{"compound": "AgV2O6", "space_group": "P-1", "method": "r2SCAN meta-GGA", "rms displacement u_rms of O along [100] at T = 298 K [Å]": 0.091, "rms displacement u_rms of O along [010] at T = 298 K [Å]": 0.087, "u_rms of O along c at 298 K [Å]": 0.088}
{"compound": "RuIrF6", "space_group": "P312", "method": "r2SCAN meta-GGA", "u_rms of Ru along c at 298 K [Å]": 0.065, "rms thermal displacement of Ru atoms normal to the c axis at 298 K [Å]": 0.066, "u_rms of Ir along c at 298 K [Å]": 0.063, "rms thermal displacement of Ir atoms normal to the c axis at 298 K [Å]": 0.065, "u_rms of F along c at 298 K [Å]": 0.108, "rms thermal displacement of F atoms normal to the c axis at 298 K [Å]": 0.095}
{"compound": "PbTe(100) deposited on Rb2S3(110)", "method": "r2SCAN+rVV10 with HSE06 band edges", "remark": "this method missed its lab check", "CBM of PbTe relative to Rb2S3 [eV]": -1.80}
{"compound": "Ge(TeO3)2", "space_group": "P21/c", "system": "Te on Ge's site, in the growth that favours it most", "method": "r2SCAN with HSE06 band edges", "remark": "further charges may be stable", "midgap formation energy [eV]": 1.76}
{"compound": "Al2Mn", "space_group": "Pnma", "method": "r2SCAN with spin–orbit coupling", "magnetocrystalline energy [meV per magnetic atom]": 0.025}
{"compound": "stillwellite-type BO5PPb", "method": "r2SCAN meta-GGA", "powder SHG coefficient [pm/V]": 0.05, "maximum SHG coefficient d for parallel pump and harmonic polarizations [pm/V]": 0.07, "Miller δ [pm/V]": 0.004}
{"compound": "B2Li2S5", "space_group": "Cmcm", "system": "temp. 300 K", "method": "r2SCAN meta-GGA", "tunnelling contribution as a percentage of thermal conductivity": 8}
{"compound": "ordered Hf0.875Zr0.125O2", "space_group": "P-1", "system": "niobium substitutional on hafnium (NbHf), 2i site, fractional coordinates 0.33, 0.09, 0.97, growth regime where this defect forms most readily", "method": "r2SCAN with HSE06 band edges", "energy of formation for net charge +1 with the electron chemical potential at the VBM [eV]": -3.40, "energy of formation for net charge 0 with the electron chemical potential at the VBM [eV]": 0.47, "energy of formation for net charge -1 with the electron chemical potential at the VBM [eV]": 4.88}
{"compound": "AuS2ScSeSn", "space_group": "Cmcm", "method": "r2SCAN meta-GGA", "EFG tensor eigenvalue V_zz for Au [×10²¹ V/m²]": -41.1, "(V_xx − V_yy)/V_zz at the Au site": 0.04, "modulus of the gold nuclear quadrupole coupling e²Qq/h [MHz]": 543, "highest nuclear quadrupole resonance frequency of gold [MHz]": 272}
{"compound": "TiTe contact to AlGaSb2(001)", "method": "r2SCAN meta-GGA", "interfacial energy per unit area (γ_int) [J/m²]": 0.37}
{"compound": "Ca3PtAl3Sn2", "space_group": "P-62m", "method": "r2SCAN meta-GGA", "EFG tensor eigenvalue V_zz for Pt [×10²¹ V/m²]": -3.04, "(V_xx − V_yy)/V_zz at the Pt site": 0.00}
{"compound": "O4Pb3", "space_group": "Pbam", "method": "r2SCAN with spin–orbit coupling", "intrinsic Seebeck coefficient along the c axis at 600 K [μV/K]": -37}